InGaZnO4 (amorphous, quench rate = 270 K/ps), In atom (with a share of the trapped electrons; neighbours O at 2.09, 2.14, 2.15 and 2.44 Å; nearest metal In at 2.86 Å; 2.17 Å from the defect) at an O vacancy (charge 0; the missing O was bonded to 2 In and 1 Ga; nearest metals In at 1.0 Å, In at 2.2 Å, Ga at 2.9 Å, Ga at 3.4 Å and Zn at 3.7 Å) by r2SCAN ΔSCF (remark: not checked against measurements; a learned potential made the glass; the structure isn't a minimum in HSE06) => E_B(In 3d) − ⟨E_B(In 3d, defect-free film)⟩ -0.53 eV